Calculated properties

crystal, symmetry, system, functional, remark, r2SCAN E_act for surface dissociation of H2O (gas-phase initial state) [eV]
Ta3GaC2, #194, (10-10) surface plane, r2SCAN, "on (10−10), with the saddle 0.27 eV below the gas", 0.00